Calculated properties

formula	symmetry	case	theory	remark	result	expt.
LaRhSi3 (100)	I4mm	10.6 Å film	r2SCAN	-	DOS within ~0.2 eV of EF 0.346 states/eV per atom	-
HfZrN2Cl2	C2/m	2D slab, 2 layers	rev-vdW-DF2	-	CBM effective mass 0.61 m_0	-
GaSb	-	neutral Ga vacancy (V_{Ga}), 32-atom cell, Sb-rich	PET-OMat-S (machine-learned potential)	-	E_f 1.59 eV	-
HfZrO4 (100)	I-4m2	4.0 Å film	PBE	doubtful: it includes the strain energy of another functional's geometry	specific surface energy 0.80 J m-2	-
CaSc2ZrO6 (010)	P21/c	10.3 Å film	PBE	doubtful: it includes the strain energy of another functional's geometry	specific surface energy 0.42 J m-2	-
TiTaGe2	Amm2	-	PBEsol	-	lowest zone-center optical phonon frequency (negative if imaginary) 94.45 cm⁻¹	-
TaW2	Fmmm	neutral antisite W on the Ta sublattice (W_{Ta}), under -1.2% of biaxial strain in the (001) plane ({110} on the underlying cubic axes), 36-atom cell	PBE	-	mean outward NN displacement Δr around the defect -0.011 angstrom; largest displacement magnitude among host-lattice atoms 0.022 angstrom	-
chalcopyrite AgAlTe2	-	Hg substituting for Ag (Hg_{Ag}), 25% Hg	r2SCAN	-	theoretical max. energy gap near EF 0.860 eV; theoretical gap between the highest occupied and lowest unoccupied levels 0.000 eV	undoped AgAlTe2 (I-42d): band gap = 2.27 eV
K6MnO4	P63mc	neutral O vacancy (8-fold site), 44-atom cell	PBEsol	-	largest displacement magnitude among host-lattice atoms 0.225 angstrom	-
GaAl3	Cmmm	Si substituting for Al (Si_{Al}) (next to 8 Al and 4 Ga), 1 in 24	optB88-vdW	-	DOS within ~0.4 eV of EF 0.390 states/eV per atom	-
Ti3Nb2CN4	Cm	-	WC	-	DOS within ~0.4 eV of EF 0.395 states/eV per atom	-
CoNi2Si6	P-3m1	neutral Si-on-Ni antisite, 36-atom cell, from the pure elements	SevenNet-0 (machine-learned potential)	-	E_f 2.45 eV	-
CuBiOTe (100)	P4/nmm	4.0 Å film	r2SCAN	-	IP 3.73 eV	-
Ge3C (11-20)	R3m	3.7 Å film	PBEsol	-	EA 4.14 eV	-
InAl2P3	I-4m2	Ge substituting for In (Ge_{In}), 1 in 5	PBEsol	-	length of lattice vector a 3.940 angstrom; cell length c 16.76 angstrom; mean distance between the dopant and its 4 nearest neighbours 2.394 angstrom; volume change per atom -1.355 %	-
Pb5S2Se3	C2/m	-	PBE	doubtful	CBM effective mass 0.14 m_0	-